First-principles data

Q: What does r²SCAN give for Ni6GeTe2 [I4mm]?
A: The first-neighbor distance r(Ni–Ge) is 2.46 Å, the minimum Ni–Ni interatomic distance is 2.47 Å and the first-neighbor distance r(Ni–Te) is 2.48 Å.

Task: estimate the r²SCAN result for Zr4PN3 [P63/mmc].
Answer: zirconium 4d occupation number per atom 2.6, barycentre of the filled part of the Zr 4d band referenced to the Fermi energy -3.77 eV, phosphorus 3p occupation number per atom 3.7, barycentre of the filled part of the P 3p band referenced to the Fermi energy -3.45 eV, nitrogen 2p occupation number per atom 4.1 and barycentre of the filled part of the N 2p band referenced to the Fermi energy -5.21 eV

Q: What does r2SCAN+rVV10 give for BaLa4Se6 [Cmcm]?
A: The Fermi-level DOS projected onto Ba 5d orbitals (per eV per Ba atom) is 0.073, the Fermi-level DOS projected onto La 5d orbitals (per eV per La atom) is 0.67, the Fermi-level DOS projected onto La 4f orbitals (per eV per La atom) is 0.12 and the Fermi-level DOS projected onto Se 4p orbitals (per eV per Se atom) is 0.054.

Task: estimate the r2SCAN+rVV10 result for Rb2NbCl4F2 [C2/m].
Answer: conduction-band density-of-states effective mass 9.6 mₑ, conduction band effective density of states Nc at room temperature 7.4e+20 per cm³, energy difference from the first conduction band to the next with the same spin 0.01 eV, valence-band density-of-states effective mass 17 mₑ, valence band effective density of states Nv at room temperature 1.8e+21 per cm³ and separation of the two highest valence bands in the VBM spin channel 2.31 eV